DFT results

Task: estimate the r2SCAN result for La3Co3Au (P21/m).
Answer: Co-site μ_spin magnitude (incl. SOC) 1.60 Bohr magnetons

Q: What does r2SCAN+rVV10 give for IrCaF6 (C2/m)?
A: The Ir-site μ_spin magnitude (incl. SOC) is 0.03 Bohr magnetons.

Task: estimate the r2SCAN result for Ir3Sr2O9 (I23).
Answer: Ir-site μ_spin magnitude (incl. SOC) 0.20 Bohr magnetons and total spin magnetization with SOC 1.24 μB per formula unit

Q: What does r2SCAN give for Ba3Ir2NbO9 (P63/mmc)?
A: The Ir-site μ_spin magnitude (incl. SOC) is 0.15 Bohr magnetons.

Task: estimate the r2SCAN result for IrP2O7 (P-1).
Answer: Ir-site μ_spin magnitude (incl. SOC) 0.24 Bohr magnetons

Task: estimate the r2SCAN result for Li2AgIrF8 (Cmmm).
Answer: Ir-site μ_spin magnitude (incl. SOC) 0.28 Bohr magnetons

Q: What does r2SCAN give for Hg3LiRb2F12 (R-3)?
A: The Hg-site μ_spin magnitude (incl. SOC) is 0.32 Bohr magnetons, the F-site μ_spin magnitude (incl. SOC) is 0.16 Bohr magnetons and the total spin magnetization with SOC is 2.92 μB per formula unit.

Task: estimate the r2SCAN+rVV10 result for MoTl6Br12 (P-1).
Answer: Mo-site μ_spin magnitude (incl. SOC) 1.33 Bohr magnetons

Q: What does r2SCAN+U+rVV10 give for IrMnCl6 (C2)?
A: The Ir-site μ_spin magnitude (incl. SOC) is 0.23 Bohr magnetons.

Task: estimate the r2SCAN result for In2Ir2CoFeHf2 (P-4m2).
Answer: Fe-site μ_spin magnitude (incl. SOC) 2.58 Bohr magnetons, Co-site μ_spin magnitude (incl. SOC) 1.61 Bohr magnetons and total spin magnetization with SOC 0.82 μB per formula unit

Q: What does r2SCAN give for Ag2IrF6 (P42/mnm)?
A: The Ir-site μ_spin magnitude (incl. SOC) is 0.08 Bohr magnetons.

Q: What does r2SCAN give for Nb2Mn3Ir (C2)?
A: The Mn-site μ_spin magnitude (incl. SOC) is 3.06 Bohr magnetons.

Q: What does r2SCAN give for Ba7CaIr2O12 (R32)?
A: The Ir-site μ_spin magnitude (incl. SOC) is 0.12 Bohr magnetons and the total spin magnetization with SOC is 0.47 μB per formula unit.

Task: estimate the r2SCAN result for IrPtO4 (I41md).
Answer: Ir-site μ_spin magnitude (incl. SOC) 0.20 Bohr magnetons

Q: What does r2SCAN+rVV10 give for IrO9Se3 (Cc)?
A: The Ir-site μ_spin magnitude (incl. SOC) is 0.23 Bohr magnetons and the total spin magnetization with SOC is 0.75 μB per formula unit.

Task: estimate the r2SCAN result for Ir2MgO6 (P42/mnm).
Answer: Ir-site μ_spin magnitude (incl. SOC) 0.20 Bohr magnetons

Task: estimate the r2SCAN+rVV10 result for IrCdNa2Cl8 (P2/m).
Answer: Ir-site μ_spin magnitude (incl. SOC) 0.05 Bohr magnetons